Simulation summary

compound & case & theory & remark & solute segregation energy from its most stable site in bulk Mo to the most favourable segregation site (negative for exothermic segregation) [eV] \\
\hline
Mg at the Σ5 twist boundary on the (001) plane of bcc Mo & with 1.01 solute atoms per square nanometre & RPBE & the same calculation in r2SCAN missed its lab check & -0.31 \\